Formula & Space group & System & Method & Result \\
\hline
HfPd$_2$In & - & film, in (110) orientation,, ~10 Å thick, outermost In replaced by Al & GGA-PBEsol & ⟨d$_{NN}$⟩ 2.684 Å; vertical distance between the top and bottom atoms 7.167 Å; separation between a replacement atom and the closest atom in the rest of the thin film 2.695 Å \\
Ca$_2$Pd$_3$ & - & film, in (110) orientation,, ~9 Å thick, outermost Ca replaced by La & GGA-PBEsol & ⟨d$_{NN}$⟩ 2.690 Å; vertical distance between the top and bottom atoms 7.839 Å; separation between a replacement atom and the closest atom in the rest of the thin film 2.665 Å \\
La$_{12}$AgAl$_3$ & #123 & neutral Va$_\text{La}$ (site 4 of 5), 32-atom simulation cell & HSE & DOS within ~0.4 eV of E$_F$ 0.966 states/eV per atom \\
V$_2$CS & #166 & P$_\text{S}$, 1 of 7 replaced & LDA & DOS within ~0.4 eV of E$_F$ 0.672 states/eV per atom \\
MgAl$_2$GeN$_4$ & #121 & - & DD-RSH-CAM & computed largest energy gap near the Fermi level 5.511 eV; computed HOMO-LUMO energy gap ΔE$_{HL}$ 5.511 eV \\
BaAuZn$_2$Si(1 0 0) & #107 & 4.4 Å thick & GGA-PBEsol & E$_{vac}$ − E$_F$ 3.19 eV \\
In$_2$Al$_2$N$_3$P & #6 & - & r²SCAN & lattice parameter along the a axis 5.806 Å; cell length b 3.449 Å; lattice parameter c 6.005 Å \\
AgNiPtO$_4$ & #74 & neutral Va$_\text{O}$ (next to 1 Ag, 1 Ni and 2 Pt), 28-atom simulation cell & r²SCAN & DOS within ~0.4 eV of E$_F$ 0.237 states/eV per atom; spin polarization near the Fermi level 57.19 %; net spin magnetic moment per cell 4 Bohr magnetons; maximum site-projected spin moment 1.159 Bohr magnetons \\
Pb$_4$CdS$_5$ & #79 & - & r²SCAN & volume 25.5 A^3/atom \\
VNbO$_4$ & #13 & - & MACE-MPA-0 (machine-learned potential) & min. optical phonon freq. at Γ (imag. as negative) 111.4 cm⁻¹ \\
HfZr4N5 & I4/mmm & Ti substituting for Zr (site 1 of 2), 25% Ti & r²SCAN & lattice parameter along the a axis 3.193 Å; lattice parameter c 22.61 Å; average distance from the dopant site to its 6 nearest neighbors 2.238 Å; change in average atomic volume -3.532 % \\
CdHgZn$_2$Te$_4$(0 1 0) & #8 & 6.6 Å thick & PBEsol+D3(BJ) & E$_{vac}$ − E$_{CBM}$ 3.48 eV \\